First-principles data

[vdW-DF-cx] Ir5Pt [Cmmm], (010) surface, 11.6 Å film (remark: doubtful: it includes the strain energy of another functional's geometry): surface energy γ = 4.09 J m⁻²
[HSE12s] HfScN₂ (11-20) [R-3m, No. 166], 9.5 Å thick layer (remark: doubtful: it includes the strain energy of another functional's geometry): surface energy γ = 3.24 J m⁻²
[PET-OMAD-S (machine-learned potential)] Mo₃Ta (110) [Fm-3m, No. 225], 8.9 Å thick layer: surface energy γ = 2.99 J m⁻²
[rev-vdW-DF2] RuLa₂Ca (100) [C2/m, No. 12], 6.3 Å thick layer (remark: doubtful: it includes the strain energy of another functional's geometry): surface energy γ = 0.52 J m⁻²
[hybrid DFT (HSE06)] Au₂ScSi (110) [Cmcm, No. 63], 11.1 Å thick layer (remark: doubtful: it includes the strain energy of another functional's geometry): surface energy γ = 1.49 J m⁻²
[HSE03] Al₂GaCa₂ (010) [C2/m, No. 12], 6.7 Å thick layer (remark: doubtful: it includes the strain energy of another functional's geometry): surface energy γ = 0.89 J m⁻²
[hybrid DFT (HSE06)] Bi₂Mn₂Ca (010) [P2₁/m, No. 11], 4.0 Å thick layer (remark: not the ground state; doubtful: it includes the strain energy of another functional's geometry): surface energy γ = 0.45 J m⁻²
[DFT (r2SCAN)] Au₄Pd₂Ba (100) [I4/mmm, No. 139], 10.5 Å thick layer: surface energy γ = 0.85 J m⁻²
[vdW-DF3-opt1] Zr2VCo3 [P63/mmc], (10-10) surface, 13.0 Å film (remark: doubtful: it includes the strain energy of another functional's geometry): surface energy γ = 2.55 J m⁻²
[DFT (PBEsol)] Y5Pd4In [P4/mmm], (110) surface, 4.9 Å film: surface energy γ = 1.06 J m⁻²
[DFT (PBEsol)] Y2TeSe [P63/mmc], (11-20) surface, 4.1 Å film: surface energy γ = 0.82 J m⁻²
[hybrid DFT (HSE06)] Sc3MnNi2 [P4/mmm], (110) surface, 6.6 Å film (remark: doubtful: it includes the strain energy of another functional's geometry): surface energy γ = 1.37 J m⁻²
[DFT-LDA] In4AlSb5 [I-4m2], (100) surface, 9.1 Å film (remark: doubtful: it includes the strain energy of another functional's geometry): surface energy γ = 0.53 J m⁻²
[HSEsol+SOC] RhLaSi₂ (100) [P2₁/m, No. 11], 8.8 Å thick layer (remark: doubtful: it includes the strain energy of another functional's geometry): surface energy γ = 1.45 J m⁻²
[PET-OMat-S (machine-learned potential)] Pd₂BaGe (11-20) [P6₃/mmc, No. 194], 8.8 Å thick layer: surface energy γ = 0.70 J m⁻²
[EAM (force field)] AgAu (001) [Imma, No. 74], 16.2 Å thick layer: surface energy γ = 1.04 J m⁻²
[r2SCAN+D3(BJ)] KGeF₂Cl (010) [P2₁/m, No. 11], 5.9 Å thick layer: surface energy γ = 0.22 J m⁻²
[SevenNet-l3i5+D3(BJ) (machine-learned potential)] Sr₂CN₂F₂ (11-20) [P-3m1, No. 164], 10.0 Å thick layer: surface energy γ = 0.70 J m⁻²
[MACE-MPA-0 (machine-learned potential)] ZrHf₂C₃ (110) [I4/mmm, No. 139], 4.6 Å thick layer: surface energy γ = 2.01 J m⁻²
[GAM] MnCoCaGe₂ (100) [I-4m2, No. 119], 7.9 Å thick layer (remark: doubtful: it includes the strain energy of another functional's geometry): surface energy γ = 0.99 J m⁻²
[hybrid DFT (HSE06)] nickel diselenide (001) [I4₁/amd, No. 141], 9.7 Å thick layer (remark: doubtful: it includes the strain energy of another functional's geometry): surface energy γ = 0.36 J m⁻²
[optPBE-vdW] In₃CoSc₃Ge₂ (10-10) [P-62m, No. 189], 18.2 Å thick layer (remark: doubtful: it includes the strain energy of another functional's geometry): surface energy γ = 0.92 J m⁻²
[hybrid DFT (HSE06)] SnGa₂ZnSr (100) [Imm2, No. 44], 8.9 Å thick layer (remark: doubtful: it includes the strain energy of another functional's geometry): surface energy γ = 0.59 J m⁻²
[hybrid DFT (HSE06)] BaMg2AgZn [I4mm], (100) surface, 9.1 Å film (remark: doubtful: it includes the strain energy of another functional's geometry): surface energy γ = 0.61 J m⁻²
[PET-OMat-S (machine-learned potential)] ordered Hg₀.₂Zn₀.₈S₀.₂Te₀.₈ (11-20) [R3m, No. 160], 6.4 Å thick layer: surface energy γ = 0.16 J m⁻²
[hybrid DFT (HSE06)] PdIr₄Nb₅ (101) [P4/mmm, No. 123], 5.6 Å thick layer (remark: doubtful: it includes the strain energy of another functional's geometry): surface energy γ = 2.94 J m⁻²
[DFT-LDA] VK₂Br₆ (111) [Fm-3m, No. 225], 17.6 Å thick layer (remark: doubtful: it includes the strain energy of another functional's geometry): surface energy γ = 0.13 J m⁻²
[DFT (r2SCAN)] Os₂NpSi₂ (100) [I4/mmm, No. 139], 6.2 Å thick layer (remark: doubtful: the cell isn't fully relaxed): surface energy γ = 2.49 J m⁻²
[optPBE-vdW] nickel disilicide (311) [Fm-3m, No. 225], 19.5 Å thick layer (remark: doubtful: it includes the strain energy of another functional's geometry): surface energy γ = 1.21 J m⁻²
[HISS] InTi₂N (11-20) [R3m, No. 160], 7.6 Å thick layer (remark: doubtful: it includes the strain energy of another functional's geometry): surface energy γ = 1.86 J m⁻²
[r2SCAN+rVV10] MoTi₄HfN₆ (110) [C2/m, No. 12], 8.6 Å thick layer: surface energy γ = 2.53 J m⁻²
[SG4] Pb₃SeTe₂ (010) [Pmmn, No. 59], 9.5 Å thick layer (remark: doubtful: it includes the strain energy of another functional's geometry): surface energy γ = 0.23 J m⁻²